Simulation summary

amorphous InGaZnO_x (In/Ga/Zn molar ratio 1/1/2), O atom (neighbours Ga at 1.83 Å (which has 4 O), Zn at 1.91 Å (4 O), Zn at 1.94 Å (4 O), Zn at 2.50 Å (5 O)), defect-free melt-quenched model 1, after rearrangement to a lower-energy configuration, 1 eV broadening, energies calibrated against the measured peak of ZnO
functional: r²SCAN with a full core hole
remark: such values missed their lab check; a learned potential made the glass
onset of the O K-edge absorption (where the cross-section reaches 0.25 Mb): 532.52 eV
centroid of the O K-edge absorption (over 528 to 548 eV): 538.59 eV
peak energy of the O K-edge absorption (1st of 4 peaks): 534.6 eV
peak energy of the O K-edge absorption (2nd of 4 peaks): 536.6 eV
peak energy of the O K-edge absorption (3rd of 4 peaks): 544.0 eV
peak energy of the O K-edge absorption (4th of 4 peaks): 547.2 eV

amorphous InGaZnO_x (In/Ga/Zn molar ratio 3/1/2), O atom (of a hydroxyl; neighbours In at 2.20 Å (which has 6 O), In at 2.23 Å (6 O), In at 2.27 Å (5 O); H at 0.999 Å; 1.0 Å from the defect) at interstitial H (charge +1; as a hydroxyl; nearest metals In at 2.6 Å, In at 2.6 Å, In at 2.7 Å, Ga at 2.8 Å and Ga at 2.9 Å), smeared by 1 eV, energy axis anchored to the peak position measured for ZnO
functional: r²SCAN with a full core hole
remark: such values missed their lab check; a learned potential made the glass
onset of the O K-edge absorption (where the cross-section reaches 0.25 Mb): 533.35 eV
centroid of the O K-edge absorption (over 528 to 548 eV): 539.37 eV
peak energy of the O K-edge absorption (1st of 2 peaks): 534.8 eV
peak energy of the O K-edge absorption (2nd of 2 peaks): 539.3 eV